First-principles data

Sn3SiGe4 (space group P3m1) | PBE0 (remark: doubtful: the step to a band edge, which was taken from another method's bands, may not hold here) | calculated band gap 0.00 eV
trigonal RuNi₂Al₆ (space group P-3m1) | PBEsol | average volume per atom 15.4 Å^3/atom
monoclinic ordered Sn₀.₅Ge₀.₅S₀.₅Se₀.₅ (space group Pm), +1.5% [010]/[100] shear strain | GW (G0W0 from PBEsol) | calculated smallest valence-to-conduction band gap at the same k-point 1.256 eV
rhombohedral Sc₂Ag₅Al (space group R-3m), using the La₂Ag₅Al cell parameters | PBE | density of states N(E) averaged over approximately EF ± 0.2 eV 0.715 states/eV per atom
Fe2Co3Pt3 (space group P4mm) | PBE | density of states N(E) averaged over approximately EF ± 0.2 eV 0.783 states/eV per atom | spin polarization near the Fermi level -39.49 % | largest local spin magnetic moment μ_spin 2.876 Bohr magnetons
orthorhombic ordered GaP₀.₇₅As₀.₂₅ (space group Amm2) | r2SCAN | calculated band gap 1.67 eV [experiment: GaP0.75As0.25 (alloy, F-43m): band gap = 2.12 eV (300 K, indirect, single-crystal epitaxial film, optical measurement)]
rhombohedral PdAu (space group R-3m), (0001) plane strained biaxially by +1%, remaining dimensions unchanged | PET-OMAD-S (machine-learned potential) | energy difference ΔE with respect to the unstrained lattice 3.713 meV per atom | average in-plane stress (tensile positive) 3.680 GPa
trigonal Ti₂NbMoN₄ (space group P3m1) | SevenNet-l3i5 (machine-learned potential) | average volume per atom 10.5 Å^3/atom
delafossite PdCoO₂ (space group R-3m) | vdW-DF (remark: doubtful) | density of states N(E) averaged over approximately EF ± 0.2 eV 0.244 states/eV per atom
tetragonal SrPbF₄ (space group P4/mmm) | PBEsol | ε(0) 16.5
monoclinic NbW₃S₂Se₆ (space group Cm), biaxially strained by +0.8% in the (001) plane | PBE+D3(BJ) | average volume per atom 19.8 Å^3/atom
orthorhombic Ge₂SiN₄ (space group Imma), biaxially strained by -1% in the (001) plane | PBE | maximum first-shell bond length around germanium 2.013 angstrom | strain perpendicular to the (001) plane 0.804 %
rhombohedral PbSnSTe (space group R3m) | PBEsol (remark: doubtful: the gap is so narrow that the bands may be crossed or inverted) | calculated band gap 0.14 eV
tetragonal TiAgSi₂ (space group P4/nmm) | PET-OMAD-S (machine-learned potential) | average volume per atom 14.8 Å^3/atom
La2ZnTi3O10 (space group I-4m2), -0.5% biaxial strain in the (001) plane | SevenNet-l3i5 (machine-learned potential) | average volume per atom 12.6 Å^3/atom
rhombohedral ordered Sn₀.₄Ge₀.₂Si₀.₄ (space group R3m), (0001) plane strained biaxially by +2%, remaining dimensions unchanged | PBEsol | density of states N(E) averaged over approximately EF ± 0.2 eV 0.045 states/eV per atom | energy difference ΔE with respect to the unstrained lattice 9.257 meV per atom | average in-plane stress (tensile positive) 2.803 GPa